Computed values

Q: What does r²SCAN + SOC give for MnPt7Ge2Bi2 (I4/mmm)?
A: The μ_orb of Mn (spins ∥ c) is 0.039 μ_B, the μ_orb of Ge (spins ∥ c) is -0.002 μ_B, the Mn orbital moment for magnetization along the a axis is 0.024 μ_B and the Ge orbital moment for magnetization along the a axis is 0.004 μ_B.

Task: estimate the r²SCAN with HSE06 band edges result for the W vacancy (V_W) in Sc2WO6 (P4_2/mnm) (defect formation energy minimized over growth conditions).
Answer: defect formation energy at the valence band maximum (q = +1) 8.49 eV and defect formation energy at the valence band maximum (q = -1) 11.37 eV

Q: What does r²SCAN + SOC give for NbVAl (Imma)?
A: The V orbital moment for magnetization along the a axis is -0.027 μ_B.

Q: What does r²SCAN + SOC give for CaZr2Ni9 (R-3m)?
A: The magneto-crystalline anisotropy energy density K_MCA is 0.0071 MJ/m³ and the magnetocrystalline anisotropy energy is 0.0009 meV per magnetic atom.

Task: estimate the r²SCAN + SOC result for AgSnAsTe3 (P2_1/m) (remark: The undoped crystal's own electrons and holes change the coefficient by 10 μV/K or more up to 10¹⁹ per cm³ at 600 K and up to 10²⁰ at 900 K, and the second set's often at heavier doping and lower temperature too. Those values, of which some even have their sign reversed, hang on the gap, and on giving electrons and holes the same relaxation time. r2SCAN usually makes a gap too narrow. HSE06 gives these bands a gap of 0.53 eV).
Answer: Seebeck coefficient S (undoped, DOS scattering, 300 K) -80 uV/K

Task: estimate the r²SCAN + SOC result for V5Mn4Fe (P4/mmm).
Answer: μ_orb of Fe (spins ∥ c) 0.042 μ_B and Fe orbital moment for magnetization along the a axis 0.041 μ_B

Q: What does HSE06 give for Sr on Si's site in amorphous SiO2 (remark: this method failed its lab check; a learned potential made the glass; HSE06 spreads holes too much in silica)?
A: The SD of the (0/-1) level above E_V over sites is 0.26 eV and the SD of the (0/-2) level above E_V over sites is 0.34 eV.

Task: estimate the HSE06 + SOC result for holes in NaC3H2O3N3·H2O (P-1) (remark: The holes are so heavy that they may hop rather than move in bands, which the calculation assumes).
Answer: max. power factor/τ (T = 300 K) 3.8 ×10¹⁰ W/(m K² s), max. power factor/τ (T = 600 K) 3.4 ×10¹⁰ W/(m K² s) and max. power factor/τ (T = 900 K) 2.9 ×10¹⁰ W/(m K² s)